Computed values

compound	case	theory	remark	reverse activation barrier with respect to the adsorbed final state [eV]
F-terminated Si(110) (one F per surface Si atom)	etch step (*Si)SiF3 + H2O(g) → *SiH + SiF3(OH)(g) (H2O breaking the last Si-Si back bond; once the site has reacted with 2 F2), simulation cell of 1.25 nm²	rev-vdW-DF2//r2SCAN+rVV10	r2SCAN+rVV10 missed its lab check on barriers; may include the relief of strain in an etched pit	3.16